{"formula": "the product complex of the gas-phase ligand exchange Ga(CH3)3 + SiF4 → Ga(CH3)2F + SiF3CH3", "case": "singlet", "xc": "ωB97X-D3(BJ)", "Ga-C internuclear distance for the bond broken in going from reactants to products [Å]": 4.17, "Mayer bond order (MBO) of the Ga–C bond cleaved during the reaction": 0.00, "Si-F internuclear distance for the bond broken in going from reactants to products [Å]": 2.91, "Mayer bond order (MBO) of the Si–F bond cleaved during the reaction": 0.06, "Ga–F separation for the bond created by the reaction [Å]": 1.81, "gallium-fluorine bond order from Mayer analysis for the bond that the reaction forms": 0.80}